First-principles data

According to r2SCAN+U+rVV10, triclinic CsMgFe₂I₈ (No. 1) has a nearest neighbours (Fe–I) of 2.53 Å, a nearest neighbours (Mg–I) of 2.81 Å and a nearest neighbours (Cs–I) of 4.05 Å. At the r2SCAN level, tetragonal ThNiPH (No. 129) shows an interband ε2 (3 eV) of 9.2 and an interband ε2 (5 eV) of 10. According to r2SCAN+rVV10, monoclinic Sn₂ICl₃ (No. 12) has a band centre from the valence band top (filled shells, Cl 3p) of -2.63 eV. According to r2SCAN+SOC, Ba2Ca2BiAsO (I4mm) has a valence spin splitting of 0.00 meV, a valence spin splitting coefficient α of 0.14 eV Å, a conduction spin splitting of 0.00 meV and a conduction spin splitting coefficient α of 0.14 eV Å. At the r2SCAN level, orthorhombic Ba₂Ca₃Zn₂ (No. 65) shows a permittivity at 633 nm (ε1) of -7.5 and a permittivity at 633 nm (ε2) of 7.2. According to r2SCAN, cubic SmTl₃ (No. 221) has a bulk modulus of 55 GPa. According to r2SCAN+U, orthorhombic BaTm₂NiO₅ (No. 62) has an elastic constant (C11) of 272 GPa, an elastic constant (C12) of 79.2 GPa, an elastic constant (C13) of 111 GPa, an elastic constant (C22) of 331 GPa, an elastic constant (C23) of 73.5 GPa and an elastic constant (C33) of 225 GPa. According to r2SCAN, Rb4U3SnO12 (Im-3m) has an electrons per atom (filled shells, Rb 4p) of 5.9, a band centre from the valence band top (filled shells, Rb 4p) of -10.03 eV, an electrons per atom (filled shells, U 6d) of 1.8, a band centre from the valence band top (filled shells, U 6d) of -3.99 eV, an electrons per atom (filled shells, U 5f) of 2.5 and a band centre from the valence band top (filled shells, U 5f) of -2.84 eV. According to r2SCAN+rVV10, monoclinic RbLiTiTe₃ (No. 11) has a mean Bader charge (Rb) of 0.79 e, a mean Bader charge (Li) of 0.86 e, a mean Bader charge (Ti) of 1.55 e and a mean Bader charge (Te) of -1.07 e. At the r2SCAN level, NdCo2Si2 (I4/mmm) shows a formation energy of -0.69 eV/atom. According to r2SCAN, YMgPt4Si2 (Amm2) has a computed band gap with spin-orbit coupling of 0.00 eV. At the HSE06 level, trigonal KAlW₂O₈ (No. 164) shows a computed least direct gap of 6.30 eV, a computed band gap with spin-orbit coupling of 6.27 eV and a computed least direct gap with spin-orbit coupling of 6.27 eV.